Simulation summary

When the reaction SiH3SiHSiH3* → SiH3SiH* + SiH3* on Si/Ti-terminated Ti5Si3(0001) is calculated with RPBE//rev-vdW-DF2 (remark: not checked against measurements; the program warned about an electronic state), the energy change of the surface reaction, each species adsorbed on its own is -0.99 eV. When the reaction WF6 → WF5* + F* (dissociative adsorption) on bare HfO2(-111) slab of the monoclinic polymorph (1.31 nm² cell) is calculated with rev-vdW-DF2//r2SCAN+rVV10 (remark: r2SCAN+rVV10 missed its lab check on barriers), the surface reaction barrier from the adsorbed reactant, E_act is 0.25 eV, the apparent barrier referenced to separated reactants is -1.86 eV and the barrier for the reverse reaction is 0.37 eV. When a surface Ge atom (bonded to 3 Ge, and to F of the adsorbate; 0.7 Å below the adsorbate-free surface's top heavy atom) beside intact adsorbed WF6 on clean Ge(100)-p(2×2) surface with asymmetric dimers (coverage 0.78 per nm²) is calculated with HSE06 ΔSCF on r2SCAN+rVV10 geometries (remark: its lab check passed, but had no case like this; partly dissociated, with a bond stretched by over 18%; a 3p hole stands in for the 3d one), the Ge 3d5/2 core-level binding energy (CLBE, from the surface's pre-adsorption vacuum level, aligned to one measured peak) is 34.35 eV and the Ge 3d5/2 CLS relative to the substrate component is 0.53 eV. When Zr on Si's site next to interstitial K in alpha-quartz SiO2 (P3221) (charge 0, spin 1/2, about C1 symmetry, nucleus: O with 1 Si at 1.58 Å and 1 Zr at 2.00 Å, 2.0 Å from the atom with the most spin) is calculated with HSE (remark: this charge is never the stable one), the Fermi contact hyperfine coupling a_iso of ¹⁷O is -8.90 MHz, the anisotropic part b of the ¹⁷O hyperfine interaction (A∥ = a_iso + 2b) is -1.82 MHz, the e²qQ/h for ¹⁷O is -2.67 MHz, the nuclear quadrupole coupling asymmetry η is 0.51, the spin density integrated over the atom's Voronoi cell is 0.040 electrons and the s-projected spin magnetization within the atom's PAW sphere is 0.001 electrons. When interstitial C next to a vacancy of Ir in Ir (Fm-3m) is calculated with RPBE (remark: not checked against measurements), the formation energy relative to the most stable C site is 0.47 eV. We ran r²SCAN on a pair made of an In vacancy and In-site Zn in bixbyite indium(III) oxide (Ia-3) (on the In site with 6 O neighbours at a mean 2.18 Å and the In site with 6 O neighbours at a mean 2.19 Å, net spin 0 μB at charge -2 and 1 μB at charge -3, in a metastable form at charge -2) (remark: one charge is never the lowest (negative U); a lower electronic state was found; the pair isn't bound at some charges; one vibration describes it poorly; the host also self-traps holes; such barriers missed their lab check, and real ones can be far lower) and found that its classical activation energy for hole capture at charge -3, from the CC diagram is 0.11 eV. When a single H trapped at an O vacancy in amorphous In–Ge–O with an In:Ge cation ratio of 5:1 (Fermi level at the conduction band minimum, against ½O2 and ½H2) is calculated with HSE06 (relaxed in HSE06) (remark: a learned potential made the glass; not checked against measurements), the formation energy standard deviation among defect sites, charge +1 is 0.23 eV. When B on C's site next to Ge on Si's site in 4H-SiC (P63mc) (4H polytype, charge 0, spin 1/2, on the hexagonal site of Si and the quasi-cubic site of C, about C1 symmetry, nucleus: Si with 3 C at 1.87 to 1.90 Å and 1 B at 1.98 Å, 1.98 Å from the atom with the most spin) is calculated with DD-PBE0 on HSE06 geometries (remark: the isotropic part lacks core polarization), the Si-29 contact hyperfine constant is -19.9 MHz and the anisotropic ²⁹Si hyperfine constant b (A∥ = a + 2b) is -17.7 MHz. We ran PBEsol on r2SCAN geometries on Y solute in AlOs (Pm-3m) (rich limits set by the pure elements or spontaneous vacancies, ignoring other compounds) (remark: the same calculation in r2SCAN missed its lab check; this route is in doubt) and found that its equilibrium activation energy for diffusion by the Os vacancy mechanism, relative to its most stable site (Os-rich limit) is 4.13 eV, its activation energy for Al-vacancy-mediated diffusion at equilibrium under Os-rich conditions, referenced to the most stable site is 5.96 eV, its activation energy for Os-vacancy-mediated diffusion at equilibrium under Al-rich conditions, referenced to the most stable site is 3.37 eV and its equilibrium activation energy for diffusion by the Al vacancy mechanism, relative to its most stable site (Al-rich limit) is 8.02 eV. When the dissociation of adsorbed H2 into 2 H adatoms on Mo(321) with N(CH3)2 preadsorbed at 3.6 nm⁻² (1.11 nm² cell) is calculated with optB88-vdW//rev-vdW-DF2 (remark: the same calculation in rev-vdW-DF2 missed its lab check on clean surfaces' barriers), the reverse activation energy relative to the separately adsorbed products is 1.39 eV, the apparent activation energy relative to the gas-phase reactant is -0.23 eV and the TS energy shift, covered minus clean surface, gas-referenced is 0.13 eV. When the reaction SiF3* → SiF2* + F* on Rh(100) is calculated with r2SCAN+rVV10//rev-vdW-DF2 (remark: the same calculation in rev-vdW-DF2 missed its lab check), the activation energy from the adsorbed reactant is 1.13 eV. When a pair made of Zr-site La and O-site C in ordered Hf0.5Zr0.5O2 (Pc) (polar orthorhombic phase, Hf and Zr in alternate (001) planes, charge +1, at a 4-fold site of O, C1 symmetry, atom: the defect's C, with 2 O, 2 Hf, 1 Zr and 1 La as neighbours) is calculated with r²SCAN (remark: the structure may be metastable in r2SCAN), the largest wavenumber from the one-atom partial Hessian (rest of the lattice frozen) is 782 1/cm, the ν̃_E (intermediate-stiffness axis, all other atoms fixed) is 665 1/cm and the Einstein wavenumber along the softest principal axis (all other atoms fixed) is 517 1/cm.